Compound  Symmetry  System  Theory  Remark  Result
Ti(cyclo[CCHCHCHCH]) adsorbed on Al-terminated γ-TiAl(110) precovered with 15.3 Al per nm²  -  1.37 nm² cell  r2SCAN+rVV10//rev-vdW-DF2  the same calculation in rev-vdW-DF2 missed its lab check on clean surfaces; the surface itself rearranges; the layer rearranges into a higher form than its reference, and a lower one may exist; the slab's lower magnetic state isn't used  formation energy, ΔE<sub>form</sub>, using solid Ti, CH<sub>4</sub> gas and H<sub>2</sub> gas as references 4.62 eV; ΔE<sub>ads</sub> relative to the clean surface (positive = weaker adsorption) -0.64 eV
Mg substituting for one Si atom at a depth of 2.6 Å in Si/Ti-terminated Ti<sub>5</sub>Si<sub>3</sub>(0001)  -  -  RPBE on rescaled rev-vdW-DF2 geometries  the same calculation in rev-vdW-DF2 missed its lab check on pure metals; run without spin, though it may be magnetic  substitution energy E<sub>sub</sub> (Mg on the Si site, elemental solid reference states) 3.18 eV
Cu substituting for Ti at the Σ5 (210)[001] symmetric tilt grain boundary in rock-salt TiN  -  one solute atom per 0.80 nm²  RPBE  not checked against measurements  effect of solute on work of separation, per solute atom, Rice-Wang (positive = cohesion-enhancing, negative = embrittling), ground-state solute site on either fracture surface -0.46 eV
corundum (Al<sub>2</sub>O<sub>3</sub>)  -  calcium atom occupying an aluminum lattice site next to a germanium atom occupying an aluminum lattice site, in its lowest form at each charge  r2SCAN  not checked against measurements  P<sub>min</sub> (q = 0), lowest principal value of the elastic dipole tensor P<sub>ij</sub> (P > 0 for expansion) 14.8 eV; P<sub>2</sub> (q = 0), elastic dipole tensor eigenvalue with P<sub>1</sub> ≤ P<sub>2</sub> ≤ P<sub>3</sub> (positive for expansion) 24.1 eV; P<sub>1</sub> in the 0 charge state (elastic dipole principal values ordered P<sub>1</sub> ≥ P<sub>2</sub> ≥ P<sub>3</sub>, positive for dilatation of the crystal) 24.1 eV
ceria (CeO<sub>2</sub>)  Fm-3m  chromium atom occupying a cerium lattice site, in the growth that favours it most, with chemical potentials relative to the elements of -4.49 eV for Cr and -8.97 eV for Ce  r2SCAN with HSE06 band edges  not checked against measurements  energy of formation for net charge +2 with the electron chemical potential at the VBM -1.49 eV; energy of formation for net charge +1 with the electron chemical potential at the VBM 0.56 eV; energy of formation for net charge 0 with the electron chemical potential at the VBM 2.44 eV; defect formation energy at mid-gap 2.14 eV
the first transition state in the aqueous cleavage of the Si-O bond of Si(OH)3-OSi(OSiH3)3 (a cluster model of SiO2) by water  -  3 further explicit waters, in pure water, associative path; at this point: Si-O forms  B3LYP-D4/C-PCM  -  silicon–oxygen separation along the bond to the leaving group 1.686 angstrom; magnitude of the imaginary vibrational frequency 107 cm^-1; incipient Si–O bond length 2.287 angstrom; ∠(forming bond, bond to LG) 176 °
BN  F-43m  C on B's site next to Si on B's site, charge 0, atom: Si with 4 N at 1.69 to 1.77 Å and 1 C at 1.87 Å, part of the defect  r2SCAN  -  net Bader charge on Si in the ground state 3.08 e
amorphous phase of In-Ga-Zn-O with 5:1:3 cation stoichiometry  -  O atom (neighbours Ga at 1.81 Å (which has 3 O), Zn at 1.97 Å (4 O), In at 2.09 Å (6 O); 1.98 Å from the defect) at an O vacancy holding one H (charge -1; as H on metal; the missing O was bonded to 1 In, 1 Ga and 1 Zn; nearest metals Zn at 1.5 Å, In at 2.1 Å, Ga at 2.5 Å, Zn at 3.3 Å and Zn at 3.4 Å)  r2SCAN ΔSCF  not checked against measurements; a learned potential made the glass; it may ionize in a larger cell; metals trap two of the electrons, and in HSE06 such forms are almost never as stable as charge +1; without the cell's charged background, about 0.2 eV higher per unit of positive charge  O 1s core-level binding energy shift relative to the O average in the defect-free film -0.91 eV
W substituting for Cu in amorphous Cu<sub>50</sub>Zr<sub>50</sub>  -  mean over sites  RPBE on r2SCAN geometries  the same calculation in r2SCAN missed its lab check; a learned potential made the glass; some hops differ from the host atom's; only 1 site gave a value; sites were chosen for an easy hop of the host's atom  ΔQ relative to Cu self-diffusion (ΔE<sub>m</sub> − E<sub>b</sub>, vacancy mechanism, E<sub>b</sub> > 0 for attraction) -0.30 eV
hexagonal La2O3  P-3m1  N on O's site next to N on O's site, charge +3, spin 1/2, on the O site with 4 La at a mean 2.39 Å and the O site with 4 La at a mean 2.39 Å, about Ci symmetry, nucleus: O with 6 La at 2.35 to 2.87 Å, 4.58 Å from the atom with the most spin, mean of 2 alike  r2SCAN on HSE06 geometries  in a test radical the isotropic part was over 25% off the all-electron value  ¹⁷O A<sub>iso</sub> -1.00 MHz; anisotropic ¹⁷O hyperfine coupling constant b (A∥ = a + 2b) -0.83 MHz
H loss from Ru(C<sub>6</sub>H<sub>6</sub>)(chd)* to give Ru(cyclo[CCHCHCHCHCH])(chd)*, with H left adsorbed, on Ru(0001) already covered by 2.5 adsorbed CN per nm²  -  1.59 nm² cell, chd: 1,3-cyclohexadiene  optB88-vdW//rev-vdW-DF2  the same calculation in rev-vdW-DF2 missed its lab check on clean surfaces' barriers; an adsorbate's ring lies on the surface, and has nearly left its metal  activation energy of the reverse reaction from the separately adsorbed products 3.49 eV
amorphous oxide of In and Ga in the atomic ratio 1:2  -  O atom (neighbours Ga at 1.83 Å (which has 4 O), Ga at 1.89 Å (4 O), In at 2.16 Å (4 O)), defect-free, quenched sample 4, 1 eV broadening, energy scale calibrated to ZnO's measured peak  LAK with a full core hole on r2SCAN geometries  such values missed their lab check; a learned potential made the glass  oxygen K-edge XAS onset (0.25 Mb cross-section threshold) 532.54 eV; spectral centroid E<sub>c</sub> of the oxygen K-edge absorption in the range 528 to 548 eV 538.25 eV; O K-edge XAS peak position (1st of 3 peaks) 534.5 eV; energy of the 2nd of 3 maxima in the oxygen K-edge X-ray absorption spectrum 536.6 eV; position of the 3rd of 3 oxygen K-edge X-ray absorption peaks 543.3 eV
reaction cyclo[CCCHCHCHCH]* → CHCHCHCCCH* on Si-terminated hexagonal MoSi2(10-11)  -  -  harmonic transition-state theory on optB88-vdW//rev-vdW-DF2  the same calculation in rev-vdW-DF2 missed its lab check on barriers  log10(k_−1/s⁻¹), reverse step, T = 300 °C 2.5
amorphous In-Ga-Zn oxide (In:Ga:Zn = 2:3:1)  -  O atom (neighbours Ga at 1.82 Å (which has 4 O), In at 2.05 Å (5 O), In at 2.15 Å (6 O); 1.91 Å from the defect) at an O vacancy (charge +2; the missing O was bonded to 2 In, 1 Ga and 1 Zn; nearest metals In at 2.3 Å, In at 2.6 Å, Zn at 2.7 Å, Ga at 2.7 Å and In at 3.4 Å), 1 eV broadening, energy scale calibrated to ZnO's measured peak  r2SCAN with a full core hole  not checked against measurements; a learned potential made the glass  O K-edge absorption intensity at the top of peak 1 of 5 (as a cross section) 0.98 Mb; absolute height of the 2nd of 5 peaks in the oxygen K-edge absorption spectrum 0.96 Mb; O K-edge XAS peak height (absolute cross section, 3rd of 5 peaks) 0.58 Mb; O K-edge XAS intensity at the top of peak 4 of 5 (as a cross section) 0.57 Mb; O K-edge XAS intensity at the top of peak 5 of 5 (as a cross section) 0.45 Mb
wurtzite-type GaN containing 4.17 at.% substitutional phosphorus on an anion basis  -  stress-free, Ga48P2N46 cell, lowest unconstrained path found for polarization reversal in 48 formula units  HSE06 on r2SCAN+rVV10 geometries  not checked against measurements  ΔE<sub>sw</sub> (switching barrier) 111.4 meV per formula unit
the reaction SiH2I2* → SiH2I* + I* on Si-terminated NbSi2(10-12) precovered with 16.3 F per nm²  -  1.53 nm² cell  rev-vdW-DF2  this method missed its lab check on clean surfaces' barriers; the layer has a lower arrangement that the search missed; the surface itself rearranges; the layer rearranges into a higher form than its reference, and a lower one may exist; may include a further rebuilding of the surface; only an estimate, as no saddle converged  saddle-point energy with respect to the gaseous reactant 1.95 eV
anatase TiO<sub>2</sub>  -  cobalt atom occupying a titanium lattice site, charge +1, spin 1, about Cs symmetry, nucleus: Co with 6 O at 1.77 to 1.94 Å, part of the defect and with the most spin  PBEsol on HSE06 geometries  not checked against measurements; a lower, rearranged state exists; another electronic state than HSE06's  ⁵⁹Co nuclear quadrupole coupling constant -41.0 MHz
Mo  Im-3m  freestanding 2.9-nm-thick (110)-oriented thin film, 13 atomic layers, with 7.1 F atoms/nm² adsorbed in an ordered layer on the top face, 300 K, current along [1-1-1]  RPBE on rescaled r2SCAN geometries  not checked against measurements  width-normalized ballistic conductance at ΔE<sub>F</sub> = -0.2 eV 38.5 G₀/nm; width-normalized ballistic conductance at ΔE<sub>F</sub> = -0.1 eV 39.2 G₀/nm; width-normalized ballistic conductance at ΔE<sub>F</sub> = +0.1 eV 40.7 G₀/nm; width-normalized ballistic conductance at ΔE<sub>F</sub> = +0.2 eV 43.4 G₀/nm
single N atom on free-standing graphene, V6 pore, 6 rim C–H terminations (one H per rim atom)  -  -  HSE06-D3(BJ) on r2SCAN+rVV10 geometries  r2SCAN+rVV10 missed the one such barrier measured; bonds of the sheet break open; partly strain, at r2SCAN+rVV10's lattice constant  penetration barrier through the sheet from the landing site 0.95 eV; energy of the penetration transition state with respect to the isolated atom -0.36 eV; energy relative to ½ N<sub>2</sub> at the transition state for passing through 4.51 eV; penetration TS energy referenced to an adatom on the defect-free sheet 0.05 eV
diamond-structure Ge (Fd-3m) in which Be replaces 1.56% of the atoms (N_Be = 6.8×10²⁰ cm⁻³)  -  periodic array of neutral dopants, at the undoped r2SCAN lattice, no spin-orbit coupling, conduction band edge taken at L  TASK on r2SCAN geometries  the same calculation in HSE06 missed its lab check  upward shift of the absorption onset energy 0.977 eV; optical effective mass of the valence-band holes 0.299 m_0; bare plasma frequency ω<sub>p</sub> 2.51 eV
F-terminated m-HfO<sub>2</sub>(-111) (18.3 F nm⁻²)  -  surface F atom (bonded to Hf; 0.5 Å below the adsorbate-free surface's top heavy atom) beside intact adsorbed H2O, coverage 0.76 per nm²  HSE06 ΔSCF on r2SCAN+rVV10 geometries  its lab check passed, but had no case like this; the surface is metastable, as it has a lower form; a bond of the surface opens  BE(F 1s) relative to E<sub>vac</sub> of the surface prior to adsorption (single-line experimental calibration) 691.19 eV
amorphous oxide of In and Ga in the atomic ratio 2:1  -  In atom (bonded to 5 O; to 6 O without the defect; 3.32 Å from the defect) at interstitial H (charge -1; as H on metal; nearest metals In at 1.7 Å, In at 2.7 Å, In at 2.9 Å, In at 3.3 Å and In at 3.4 Å)  HSE06 on r2SCAN geometries  such values missed their lab check, which had only other elements; a learned potential made the glass; usually not the lowest form at this charge; includes a lasting rearrangement of the glass  C_Q (e²qQ/h) of ¹¹⁵In 330 MHz
4H-SiC  P6<sub>3</sub>mc  fluorine atom occupying a carbon lattice site next to a vanadium atom occupying a silicon lattice site, 4H polytype, charge 0, spin 1, on the hexagonal site of Si and the quasi-cubic site of C, about Cs symmetry, nucleus: Si with 4 C at 1.87 to 1.90 Å, 3.16 Å from the atom with the most spin, mean of 2 alike  r2SCAN on HSE06 geometries  the isotropic part lacks core polarization  ²⁹Si Fermi contact term -10.5 MHz; ²⁹Si dipolar hyperfine coupling T (A∥ = a<sub>iso</sub> + 2T) -0.64 MHz
amorphous phase of In-Ga-Zn-O with 1:4:1 cation stoichiometry  -  O atom (bonded to 2 In and 1 Ga at 1.82 to 2.48 Å), defect-free, quenched sample 7  LAK on r2SCAN geometries  such values missed their lab check; a learned potential made the glass; the sign means little, as η is near 1  ¹⁷O quadrupolar coupling constant C_Q 4.49 MHz